Formula; System; Method; Remark; Photon energy at which the O K-edge absorption cross section first reaches 0.25 Mb [eV]; O K-edge XAS centroid (528–548 eV) [eV]; Photon energy at the only peak of the oxygen K-edge X-ray absorption spectrum [eV]
a-InGaZnO4 at a low density of 5.53 g/cm³; "O atom (of a hydroxyl; neighbours Ga at 1.88 Å (which has 4 O), Zn at 2.09 Å (4 O), Zn at 2.12 Å (5 O); H at 0.976 Å; 0.98 Å from the defect) at interstitial H (charge +1; as a hydroxyl; nearest metals Ga at 2.3 Å, Zn at 2.6 Å, Zn at 2.7 Å, Ga at 2.9 Å and In at 3.1 Å), broadened by 1 eV, energy scale aligned to the experimental peak of ZnO"; r²SCAN with a full core hole; "such values missed their lab check; a learned potential made the glass"; 534.49; 539.31; 537.8